formula & space group & theory & remark & ω$_{max}$(Γ) [cm^-1] \\
\hline
HfSiSe$_4$ & No. 115 & PBE & without LO-TO splitting & 247 \\